Simulation summary

first transition state in the aqueous cleavage of the Si-C bond of SiF3-CH2F (a cluster model of a low-k film, as made or after a plasma) by water, 3 further explicit waters, in pure water, associative path; at this point: Si-O forms and H transfer | B3LYP-D4/C-PCM | Si–C_LG distance (LG: leaving group): 1.869 Å | abs(ν_imag): 86 1/cm | length of the partially formed Si-O bond: 2.552 Å | angle of the bond being formed to the leaving-group bond: 177 deg